DFT results

Q: What does PBE give for ordered Ta1.5Nb1.5RuC2 in P-3m1 (+2% uniaxial strain parallel to [1-100])?
A: The average lateral strain is -0.504 %.